DFT results

crystal  space group  functional  remark  static dielectric constant κ
NaZnP  P-6m2  GGA-PBEsol  doubtful  15.1